1. TiAl (space group P4/mmm), superlattice intrinsic stacking fault on the (111) plane, displaced by 1/6[11-2], at an equibiaxial in-plane strain of 2% in tension: r2SCAN (remark: this method missed its lab check; a lower, probably false magnetic state was set aside) fault energy 178 mJ/m²
2. GaN (space group P63mc), I1 stacking fault on (0001), with 2×10²⁰ free electrons per cm³: LDA on r2SCAN geometries (remark: not checked against measurements) fault energy 16.9 mJ/m²
3. W (space group Im-3m), (112) CTB, 3% compressive strain normal to the plane, including the work done against the constant normal stress: r2SCAN (remark: not checked against measurements) fault energy 978 mJ/m²
4. AlAs (space group F-43m), intrinsic-type stacking fault on the (111) plane, ε_xx = ε_yy = +2%, with x and y in the plane: PBEsol on r2SCAN geometries (remark: not checked against measurements) fault energy 27.9 mJ/m²
5. BeO (space group P63mc), inversion domain boundary of the type IDB* on (10-10), under 3% compressive strain along the plane's normal, counting the work against that constant stress: HSE06 on r2SCAN geometries (remark: not checked against measurements) fault energy 223 mJ/m²
6. intrinsic stacking fault lying in the (111) plane of random substitutional fcc Au0.917Pt0.083, no solute redistribution: PBEsol on r2SCAN geometries (remark: the same calculation in r2SCAN missed its lab check) fault energy 52.2 mJ/m²
7. InP (space group F-43m), coherent twin boundary on (111), a rotation twin, under 3% tensile strain along the plane's normal, counting the work against that constant stress: LDA on r2SCAN geometries (remark: not checked against measurements) fault energy 8.4 mJ/m²
8. CdS (space group P6_3mc), IDB* configuration of the (10-10) inversion domain boundary, ε_xx = ε_yy = +2%, with x and y in the plane: LDA on r2SCAN geometries (remark: not checked against measurements) fault energy 99.0 mJ/m²
9. SiC (space group P6_3mc), stacking fault denoted (4,2) in Zhdanov's notation, lying in the (0001) plane, polytype 4H (Ramsdell), Zhdanov stacking sequence running towards the Si face: PBEsol on r2SCAN geometries (remark: not checked against measurements) fault energy 8.1 mJ/m²
10. Si (space group Fd-3m), coherent twin boundary on (111), under 2% tensile biaxial strain in the plane: PBEsol on r2SCAN geometries (remark: not checked against measurements) fault energy 20.6 mJ/m²
11. GaSb (space group F-43m), intrinsic stacking fault on (111), under 3% compressive strain along the plane's normal, counting the work against that constant stress: r2SCAN (remark: not checked against measurements) fault energy 64.8 mJ/m²
12. BN (space group F-43m), antiphase boundary on (110), after sliding sideways from the ideal structure, under 2% compressive biaxial strain in the plane: LDA on r2SCAN geometries (remark: not checked against measurements) fault energy 6321 mJ/m²